Calculated properties

formula & symmetry & system & theory & remark & result \\
\hline
CoOs$_{4}$Hf$_{5}$ & P4/mmm & - & AM05 & - & DOS within ~0.2 eV of E$_{F}$ 0.386 states/eV per atom \\
Ag2Te2Se & C2/m & -4.5% biaxial strain in the (001) plane, other dimensions held & DFT (LDA) & - & DOS within ~0.2 eV of E$_{F}$ 0.461 states/eV per atom \\
Bi$_{2}$SbS$_{2}$ & C2/m & - & DFT-PBEsol & - & DOS within ~0.2 eV of E$_{F}$ 0.091 states/eV per atom \\
Ti$_{2}$CuSb$_{3}$ & P$\bar{4}$m2 & on the lattice of CuTa2Sb3 & WC & - & DOS within ~0.2 eV of E$_{F}$ 0.794 states/eV per atom \\
BaCd2Pd & Cmcm & - & GAM & doubtful: the k-mesh, or the interpolation on it, may be too coarse & DOS within ~0.2 eV of E$_{F}$ 0.527 states/eV per atom \\
Zn$_{4}$AuPt$_{3}$ & P4/mmm & +1.5% uniaxial strain along [100], other dimensions held & DFT (r2SCAN) & - & DOS within ~0.2 eV of E$_{F}$ 0.229 states/eV per atom; E$_{strain}$ 2.478 meV per atom; longitudinal stress in uniaxial tension (+) or compression (−) 3.642 GPa \\
Ga$_{3}$PtCd$_{3}$Ge$_{2}$ & P$\bar{6}$2m & at 3 GPa & DFT-PBEsol & doubtful & DOS within ~0.2 eV of E$_{F}$ 0.420 states/eV per atom \\
Mg$_{3}$Au$_{4}$Mn & I4/mmm & +1.5% biaxial strain in the (001) plane & DFT (r2SCAN) & - & DOS within ~0.2 eV of E$_{F}$ 0.305 states/eV per atom; spin polarization near E$_{F}$ -10.51 %; largest on-site spin moment 4.199 μ_B; E$_{strain}$ 1.211 meV per atom; direction-averaged in-plane stress σ$_{ip}$ (positive for tension) 0.797 GPa \\
CuCo$_{2}$Si$_{2}$ & R3m & - & DFT-PBEsol & doubtful: the average over energy may be far from the value at the Fermi level itself, and can even change the other way & DOS within ~0.2 eV of E$_{F}$ 0.550 states/eV per atom \\
In$_{8}$Cd & I4/mmm & at 2 GPa & WC & - & DOS within ~0.2 eV of E$_{F}$ 0.425 states/eV per atom \\
MoZr$_{2}$Ge$_{2}$ & P4/mbm & +3% biaxial strain in the (100) plane, other dimensions held & vdW-DF3-opt1 & doubtful: the k-mesh, or the interpolation on it, may be too coarse & DOS within ~0.2 eV of E$_{F}$ 0.353 states/eV per atom \\
rhombohedral samarium oxide fluoride & - & - & DFT-PBEsol & - & DOS within ~0.2 eV of E$_{F}$ 2.122 states/eV per atom; spin polarization near E$_{F}$ 100 %; largest on-site spin moment 4.995 μ_B \\